Calculated properties

Compound & Space group & Case & Functional & Result \\
\hline
2H-silicon carbide & P6_3mc, No. 186 & vanadium on the Si site & the study of a defect in HSE06 (on r2SCAN's structures) & depth of the defect donor level from the conduction band edge (HSE06 hybrid functional) 2.12 eV; HSE06 acceptor ionisation energy of the defect, measured from the top of the valence band 1.87 eV; depth of the deepest CTL from the closest band edge (HSE06 hybrid functional) 1.29 eV \\
Co3FeS8 & R-3 & - & r2SCAN & mass density 4.89 g/cc; decomposition energy (negative if stable) 12 meV atom⁻¹; cohesive energy 4.00 eV/atom; total density of states (TDOS) at EF 0.30 per eV per atom \\
Al1 As1 S1 Zn1 & R3m, No. 160 & (11-20) surface plane & r2SCAN & ionization potential 5.75 eV \\
Heusler Pd2TiSn & Fm-3m, No. 225 & - & r2SCAN & mass density 9.53 g/cc; decomposition energy (negative if stable) 25 meV atom⁻¹; cohesive energy 4.64 eV/atom; total density of states (TDOS) at EF 0.57 per eV per atom \\
TiRh3 & Pm-3m & - & r2SCAN & E_form -0.67 eV/atom \\
Bi1 Ge1 Te3 & P-31m, No. 162 & - & r2SCAN+D4 & mass density 6.40 g/cc; decomposition energy (negative if stable) -33 meV atom⁻¹ \\
NiPt3Si4 (nickel platinum silicide) & P2_1/m, No. 11 & - & r2SCAN & bulk modulus 189 GPa \\
Mg4VO5 (magnesium vanadium oxide) & I4/m, No. 87 & - & r2SCAN & maximum local magnetic moment 2.17 μB; spontaneous magnetization 0.00 T; lowest energy among non-FM spin configurations, referenced to FM -52 meV per magnetic atom \\
TbRh2Sn intermetallic & I4/mmm, No. 139 & - & r2SCAN & E_form -0.83 eV/atom \\
Na4IrO4 & I4/m & - & r2SCAN & maximum local magnetic moment 1.17 μB; spontaneous magnetization 0.00 T; lowest energy among non-FM spin configurations, referenced to FM -9 meV per magnetic atom \\
Mn2NbS6 (manganese niobium sulfide) & C2/m, No. 12 & - & r2SCAN+U+rVV10 & energy barrier for interlayer sliding 2.48 meV/Å²; barrier height for layer gliding (at the higher-barrier gap where there are two) 2.49 meV/Å² \\
MoGa26As27 (molybdenum gallium arsenide) & F-43m, No. 216 & - & r2SCAN & magnetic moment per atom 0.00 Bohr magnetons per atom \\
NaPt4Si4 (sodium platinum silicide) & I422, No. 97 & - & r2SCAN & E_form -0.74 eV/atom \\
Ca3PbS4 (calcium lead sulfide) & R-3m, No. 166 & - & optB86b-vdW & mass density 4.00 g/cc; decomposition energy (negative if stable) 13 meV atom⁻¹ \\
WMo2O6 & P42/mnm & (111) surface & r2SCAN+U+rVV10 & E_surf 1.76 J m⁻² \\
Sc2Ni2Pb intermetallic & Cmmm, No. 65 & (010) surface plane, sites: 1 & RPA, on RPBE's structures & E_ads(H) from the RPA -0.88 eV \\
Dy5CoBi2 & Pnma & - & r2SCAN+rVV10 & elongation of the equilibrium crystal shape 1.04; flatness of the minimum-surface-energy crystal shape 1.121; largest {hkl} Wulff area fraction 17 %; weighted surface energy γ̄ (Wulff shape) 1.09 J m⁻²; Wulff shape sphericity Ψ 0.95 \\
tricopper silicide (Cu3Si) & P6_3/mmc, No. 194 & - & r2SCAN & average energy of a set of vacancies 0.69 eV \\
B1 O3 Rh1 & R-3c, No. 167 & - & r2SCAN & shear modulus μ 118 GPa; modulus of elasticity 303 GPa \\
pseudowollastonite-type strontium metasilicate & - & - & r2SCAN & ε_STH − ε_VBM 2.38 eV; STH binding energy 0.90 eV \\
L21 Fe2MnAl & - & - & revTPSS & mass density 7.32 g/cc \\
Y7IrPd40Sn8 intermetallic & I4/mmm, No. 139 & - & r2SCAN & mass density 10.03 g/cc; decomposition energy (negative if stable) 62 meV atom⁻¹; cohesive energy 4.67 eV/atom; total density of states (TDOS) at EF 0.28 per eV per atom \\
FeRh2Cd intermetallic & P4/mmm, No. 123 & (001) surface plane & r2SCAN & E_surf 1.58 J m⁻² \\
SrGeSe2 & Pmc21 & - & the study of doping limits (r2SCAN, against HSE06's band edges) & CBM energy minus n-type Fermi-level pinning energy -0.065 eV; Fermi-level limit for hole doping, measured upward from the top of the valence band -0.05 eV \\